a-SiO2 surface at a coverage of 4.1 OH/nm², band of the O-H stretch of hydrogen-bonded OH bonded to Mo and Si (one mode per cell) at the reacting site before the step O-H* + O-MoOCl3* → (O)2MoOCl2* + HCl (earlier: MoOCl4 binds at O-H and loses Cl as HCl), cell area 1.5 nm² by r²SCAN+rVV10 (remark: one small patch, and a learned potential made the glass) → average length of the stretching bonds 0.978 Å, Cartesian interatomic force constant along the bond 41.4 eV/Å², H···O hydrogen-bond length 1.85 Å
clean Si(111)-2×2 with adatoms, band of the symmetric Si-Cl stretch of Cl bonded to Si (mixed with the Si-Si stretch of SiH bonded to two Cl and Si; one mode per cell) at the reacting site after the step SiH2Cl2(g) → SiHCl2* + H* (at an adatom and the nearest rest atom (bare Si and bare Si)), 1.5 nm² cell by rev-vdW-DF2 (remark: the product may have lower forms) → average length of the stretching bonds 2.074 Å
amorphous InGaZnO4 with 6.9 OH per nm², band of the C-C stretch of CH3 bonded to C (mixed with the rock of CH3 bonded to C; skeletal bend at C bonded to three C and N; the highest in wavenumber of 4 such; 2 modes per cell) at the reacting site before the step O-SiH2(NHtBu)* + H2O → O-SiH2(OH)* + tBuNH2 (earlier: SiH2(NHtBu)2 binds at O-H and loses NHtBu as tBuNH2), 1.2 nm² cell by rev-vdW-DF2 (remark: one small patch, and a learned potential made the glass) → average length of the stretching bonds 1.535 Å